Computed values

r2SCAN+rVV10 predicts that a gain peak (mostly the O-H stretch of OH bonded to Si) in the infrared difference spectrum (after less before, reacting groups only, field normal to the surface, 20 cm-1 line width) of the step O-H* + SiMe3(NMe2) → O-SiMe3* + HNMe2 on OH-terminated α-cristobalite SiO2(101) with 4.9 single Si-OH groups per nm² (cell area 1.6 nm²) (remark: such values missed their lab check in r2SCAN+rVV10; the product may have lower forms) has an ω_harm of 3817 cm^-1.